{"formula": "Σ9 [11̄0] (11 11 1̄)/(1̄1̄1) ATGB in fcc Al", "xc": "PBEsol", "remark": "the same calculation in r2SCAN missed its lab check", "grain boundary energy [J/m²]": 0.536}
{"formula": "Si dangling bond with three Si back-bonds in the near-interface region of Si(001) covered by Si₂N₂O", "case": "1.0 Å into the Si from interface 2, total charge 0, reaction: Si• + H2 → Si-H + H", "xc": "HISS", "remark": "one path at one site in one model; the released atom ends up bonded, not free; an end point may not be fully relaxed; the path dips below its end; the same calculation in HSE06 missed its lab check", "reverse barrier [eV]": 0.91, "reaction energy (final less initial state) [eV]": -0.02}
{"formula": "low-density non-crystalline InGaZnO₄ (mass density 5.53 g/cm³)", "case": "O atom (bonded to 4 In; 3.49 Å from the defect) at interstitial H (charge +1; as a hydroxyl; nearest metals In at 2.6 Å, In at 2.6 Å, In at 2.7 Å, Ga at 2.8 Å and Ga at 2.8 Å)", "xc": "HSE06 on r2SCAN geometries", "remark": "such values missed their lab check; a learned potential made the glass; includes a lasting rearrangement of the glass", "quadrupole coupling C_Q of ¹⁷O [MHz]": 3.40}
{"formula": "CoSi2", "sg": "Fm-3m", "case": "interstitial Pt", "xc": "RPBE on r2SCAN geometries", "remark": "not checked against measurements; it pushes an atom of Co off its site", "solution energy (against bulk Pt) [eV]": -0.46}
{"formula": "bare Ru(0001) slab", "case": "reaction [C4H4S]* + Ru(tmm)(CO)3 → [C4H4S]Ru(tmm)(CO)2* + CO (Ru(tmm)(CO)3 = tricarbonyl(trimethylenemethane)ruthenium) at a full inhibitor layer of thiophene (bound by thiophene → C4H4S*; 2.5 per nm²), less one molecule per cell,, 1.57 nm² surface unit cell", "xc": "r2SCAN+rVV10", "reacting Ru-S distance at the transition state [Å]": 3.64, "reacting Ru-C distance at the transition state [Å]": 2.44}
{"formula": "gas-phase dissociation BCl3(OMe2)⁻ (in loosely held pieces) → BCl3⁻ + Me2O", "xc": "ωB97M-V//ωB97X-D3(BJ)", "remark": "not checked against measurements", "dissociation energy at 0 K [eV]": 1.85}
{"formula": "Si(001)-(2×1) surface terminated with hydrogen except at the reaction site", "case": "band of the Si-H stretch of SiH2 bonded to two Si (the higher in wavenumber of 2 such; one mode per cell) at the reacting site before the step Cl* + H* → HCl(g) (with one atom from each of two neighbouring top atoms that aren't dimerised (SiH-Cl and SiH-H); each site atom also has an outer H), 2.4 nm² supercell", "xc": "PBEsol", "remark": "not checked against measurements", "infrared intensity (per cell, field normal to the surface) [km/mol]": 2.2}
{"formula": "RuAl", "sg": "Pm-3m", "case": "free-standing 0.75 nm thick (100) film, 5 atomic layers, both faces Al-terminated, 300 K, current along [010], by projection on atomic spheres", "xc": "r2SCAN", "share of the ballistic conductance (layer 1 from the top, Al) [%]": 4.2, "share of the ballistic conductance (layer 2 from the top, Ru) [%]": 44.9, "share of the ballistic conductance (layer 3 from the top, Al) [%]": 1.9}
{"formula": "Si-terminated IrSi(011) surface with one Si atom at 1.5 Å depth replaced by Pt", "case": "c > a > b cell setting", "xc": "r2SCAN+rVV10 on rescaled rev-vdW-DF2 geometries", "remark": "the same calculation in rev-vdW-DF2 missed its lab check on pure metals", "substitution energy (Pt taken from solid Pt, Si returned to solid Si) [eV]": 2.72}
{"formula": "hafnon (HfSiO₄)", "case": "Si monovacancy (V_{Si}), charge -1, spin 1/2, about C1 symmetry, nucleus: Hf with 8 O at 2.08 to 2.26 Å, 3.08 Å from the atom with the most spin", "xc": "HSE06", "remark": "the isotropic part lacks core polarization", "principal ¹⁷⁷Hf hyperfine value (smallest in size) [MHz]": -3.54, "principal ¹⁷⁷Hf hyperfine value (middle in size) [MHz]": -4.90, "principal ¹⁷⁷Hf hyperfine value (largest in size) [MHz]": -5.37}
{"formula": "Pd8Al21", "sg": "I41/a", "xc": "optB88-vdW//rev-vdW-DF2", "remark": "counts from a falsely ferromagnetic state of an element", "harmonic enthalpy of formation at 298 K [eV/atom]": -0.561}
{"formula": "reaction Ta(CH3C(CH2)(CH3)N)(N(CH3)2)3* → Ta(N(CH3)2)3* + CH3C(CH2)(CH3)N* on Al-terminated Al3Ta(110)", "xc": "rev-vdW-DF2", "Ta-N distance in the transition state (breaking bond) [Å]": 3.13, "magnitude of the transition state's imaginary frequency (rigid slab) [cm-1]": 85, "net Bader charge on the adsorbate in the transition state [e]": -2.92, "zero-point correction to the forward barrier [eV]": -0.08}
{"formula": "adsorbed Rh(CH₂CHCH₂)(CO) on Rh(211)", "xc": "optB88-vdW//rev-vdW-DF2", "remark": "the same calculation in rev-vdW-DF2 missed its lab check", "formation energy (against Rh(s), CH4(g), H2O(g) and H2(g)) [eV]": 2.36}
{"formula": "gaseous Mo(CO)3(NH3)⁻", "case": "doublet, anion of: amminetricarbonylmolybdenum", "xc": "ωB97X-D3(BJ)", "highest Hirshfeld spin population on one carbonyl ligand": 0.07, "Hirshfeld spin population on the ammine ligand": 0.22}
{"formula": "4H-SiC(0001), with one OH on each top Si atom", "case": "ordered monolayer of the silanetriol C12H28O3Si (O-H* + R-Si(OH)3 → O-Si(OH)2R* + H2O, R = dodecyl)", "xc": "rev-vdW-DF2", "remark": "this kind of calculation missed its lab check; on the hexagonally stacked one of this polytype's two terraces; the silanes aren't cross-linked", "packing density with the lowest energy per molecule (out of 3.49, 4.07 and 4.88) [molecules/nm²]": 4.07}
{"formula": "amorphous Al₂O₃ surface at a coverage of 7.2 OH per nm²", "case": "Cl atom (bonded to Nb; one of 5 alike) of intact adsorbed NbCl5, surface coverage 0.90 nm⁻²", "xc": "r2SCAN ΔSCF on r2SCAN+rVV10 geometries", "remark": "not checked against measurements; one small patch, and a learned potential made the glass; the surface is metastable, as it has a lower form", "core-level Cl 2p3/2 binding-energy shift (relative to Cl bonded to Nb in gaseous NbCl5, 2.32 Å from its heavy neighbour) [eV]": -1.38, "initial-state part of the Cl 2p3/2 shift (relative to Cl bonded to Nb in gaseous NbCl5, 2.32 Å from its heavy neighbour) [eV]": -0.64, "final-state (screening) part of the Cl 2p3/2 shift (relative to Cl bonded to Nb in gaseous NbCl5, 2.32 Å from its heavy neighbour) [eV]": -0.74}